Computed values

Calculations on Ca3Cu2O4F2 (I4/mmm) with HSE06 yield a high-frequency dielectric constant ε∞ of 3.78, a refr. index of 1.94, a birefringence of 0.301, a below-bandgap Fresnel reflectance of 0.103 and an αel of 15.5 Å³ per formula unit.

Calculations on CuAu-ordered CuInS2 (P-4m2) with r2SCAN yield a high-frequency dielectric constant ε∞ of 9.06, an ionic contribution to the dielectric constant of 3.07, a refr. index of 3.01, a birefringence of 0.136, a below-bandgap Fresnel reflectance of 0.251 and an αel of 14.8 Å³ per formula unit. Experiment gives CuInS2 (I-42d) an electronic permittivity of 6.3 (298 K, from refractive index squared) and a size of the birefringence of 0.0082 (ne < no). Experiment gives CuInS2 (chalcopyrite, I-42d) a refractive index of 2.6.

Calculations on Ba2PN3 (P-1) with HSE06 yield a high-frequency dielectric constant ε∞ of 4.83, a refr. index of 2.20, a birefringence of 0.191, a below-bandgap Fresnel reflectance of 0.140 and an αel of 13.8 Å³ per formula unit.

Calculations on double perovskite LiLa2ReO6 with HSE06 yield a high-frequency dielectric constant ε∞ of 4.73, a refr. index of 2.17, a birefringence of 0.040, a below-bandgap Fresnel reflectance of 0.137 and an αel of 16.5 Å³ per formula unit.

With r2SCAN and r2SCAN+rVV10, we obtain for Ba2SiTe2Se2 (#11) a high-frequency dielectric constant ε∞ of 5.81, an ionic contribution to the dielectric constant of 5.58, a refr. index of 2.41, a birefringence of 0.083, a below-bandgap Fresnel reflectance of 0.171 and an αel of 34.2 Å³ per formula unit.

Calculations on Ge2P2S6 (Pc) with r2SCAN and r2SCAN+rVV10 yield a high-frequency dielectric constant ε∞ of 6.33, an ionic contribution to the dielectric constant of 7.04, a refr. index of 2.52, a birefringence of 0.276, a below-bandgap Fresnel reflectance of 0.186 and an αel of 34.8 Å³ per formula unit.

Calculations on LaCuFeO4(O2) (#1) with HSE06 yield a high-frequency dielectric constant ε∞ of 4.67, a refr. index of 2.16, a birefringence of 0.291, a below-bandgap Fresnel reflectance of 0.135 and an αel of 16.4 Å³ per formula unit.

With HSE06, we obtain for h-BN-type MgO a high-frequency dielectric constant ε∞ of 2.75, a refr. index of 1.66, a birefringence of 0.008, a below-bandgap Fresnel reflectance of 0.061 and an αel of 1.94 Å³ per formula unit. Measurements on MgO (Fm-3m) find an electronic permittivity of 2.944 (single crystal, 300 K) and a refractive index of 1.74 (mean index).

With r2SCAN and r2SCAN+rVV10, we obtain for Na3NpO4(OH)2·6H2O (#15) a high-frequency dielectric constant ε∞ of 2.57, a refr. index of 1.60, a birefringence of 0.090, a below-bandgap Fresnel reflectance of 0.054 and an αel of 22.4 Å³ per formula unit.

With r2SCAN, we obtain for In2Sn2O7 (#227) a high-frequency dielectric constant ε∞ of 4.56, an ionic contribution to the dielectric constant of 21.9, a refr. index of 2.14, a birefringence of 0.000, a below-bandgap Fresnel reflectance of 0.131 and an αel of 17.4 Å³ per formula unit.

Calculations on GaGeAsSe (#156) with HSE06 yield a high-frequency dielectric constant ε∞ of 8.78, a refr. index of 2.96, a birefringence of 0.455, a below-bandgap Fresnel reflectance of 0.245 and an αel of 16.8 Å³ per formula unit.

Calculations on Be4TeO7 (#216) with HSE06 yield a high-frequency dielectric constant ε∞ of 3.07, a refr. index of 1.75, a birefringence of 0.000, a below-bandgap Fresnel reflectance of 0.075 and an αel of 10.6 Å³ per formula unit.